With HSE06, we obtain for AgNa4At5 (R-3m) a calculated VBM–CBM gap of 2.58 eV.
With r2SCAN, we obtain for Ni2EuGeSi (I4mm) a calculated VBM–CBM gap of 0.00 eV.
With HSE06, we obtain for Ti2ULi2Se6 (C2/m) a calculated VBM–CBM gap of 1.02 eV.
Calculations on CuAl2CrTi2S8 (Cm) with HSE06 yield a calculated VBM–CBM gap of 1.18 eV.
Calculations on Ga4Pd13Y6 (Im-3m) with r2SCAN yield a calculated VBM–CBM gap of 0.00 eV.
Calculations on RhCaO3 (P21/m) with r2SCAN yield a calculated VBM–CBM gap of 0.00 eV.
Calculations on Sr2LiGe3 (Pnnm) with HSE06 yield a calculated VBM–CBM gap of 0.00 eV.
With HSE06, we obtain for CuSO4 (P-42c) a calculated VBM–CBM gap of 3.16 eV.
With HSE06, we obtain for CaReO3 (Imm2) a calculated VBM–CBM gap of 2.32 eV.
With HSE06, we obtain for C17H19ClN2Ti (P-1) a calculated VBM–CBM gap of 2.52 eV.
Calculations on Cs5RuO4F2 (Amm2) with r2SCAN+rVV10 yield a calculated VBM–CBM gap of 0.34 eV.
Calculations on C22H42N4NiO6 (P-1) with r2SCAN+rVV10 yield a calculated VBM–CBM gap of 2.51 eV.
Calculations on CsVO5Se (P21) with HSE06 yield a calculated VBM–CBM gap of 4.50 eV.
With HSE06, we obtain for PbB12H12 (P31c) a calculated VBM–CBM gap of 4.91 eV.
Calculations on SbP3O9 (Cc) with HSE06 yield a calculated VBM–CBM gap of 6.04 eV.
Calculations on C10H14CoN8O2 (C2/m) with HSE06 yield a calculated VBM–CBM gap of 4.30 eV.
With r2SCAN, we obtain for Pd8V (I4/mmm) a calculated VBM–CBM gap of 0.00 eV.
Calculations on MnAl2H5 (I4mm) with HSE06 yield a calculated VBM–CBM gap of 1.18 eV.
Calculations on W4SrO12 (Im-3m) with HSE06 yield a calculated VBM–CBM gap of 0.00 eV.
With HSE06, we obtain for RuSbAs (P21/c) a calculated VBM–CBM gap of 0.73 eV.
With r2SCAN, we obtain for NbPd6Ga (P4/mmm) a calculated VBM–CBM gap of 0.00 eV.
With HSE06, we obtain for perovskite CdVO3 (Pnma) a calculated VBM–CBM gap of 1.88 eV.
With HSE06, we obtain for InTl2NaCl6 (P21/c) a calculated VBM–CBM gap of 4.20 eV.
With r2SCAN, we obtain for YPtSi (P-6m2) a calculated VBM–CBM gap of 0.00 eV.
With HSE06, we obtain for Fe4O5F3 (P-1) a calculated VBM–CBM gap of 1.15 eV.
With r2SCAN, we obtain for Pd3ZrHf2 (P4/mmm) a calculated VBM–CBM gap of 0.00 eV.
With r2SCAN, we obtain for K2EuSi4O10F (P21/m) a calculated VBM–CBM gap of 0.86 eV.
Calculations on Sr2InGaS5 (Cmc21) with HSE06 yield a calculated VBM–CBM gap of 2.85 eV.
Calculations on C15H18O3 (C2) with HSE06 yield a calculated VBM–CBM gap of 3.06 eV.
Calculations on B5H9 (I4mm) with r2SCAN+rVV10 yield a calculated VBM–CBM gap of 5.89 eV.
Calculations on Mn2Ca3Si3O12 (I41/a) with r2SCAN+U yield a calculated VBM–CBM gap of 1.42 eV.
In the lab, Y2S3 (monoclinic, P21/m) shows a band gap of 2.58 eV. Calculations on Y2S3 (Pnma) with HSE06 yield a calculated VBM–CBM gap of 1.45 eV.